First-principles data

compound	symmetry	method	formation energy [eV per atom]
LaGaSe2	Pmn21	DFT-PBEsol	-1.39
VZrCN	R3m, no. 160	rVV10	-0.99